Computed values

## theta-aluminium oxide, hafnium-fluorine pair (HfAl–FO), charge -1, spin 1/2, on the O site with 3 Al at a mean 1.83 Å and the Al site with 6 O at a mean 1.93 Å, about C1 symmetry, nucleus: Al with 5 O at 1.85 to 2.03 Å, 2.86 Å from the atom with the most spin
PBEsol on HSE06 geometries results
remark: the isotropic part lacks core polarization
a_iso(²⁷Al): 248 MHz
axial part b of the aluminum-27 hyperfine interaction (A∥ = A_iso + 2b): 13.1 MHz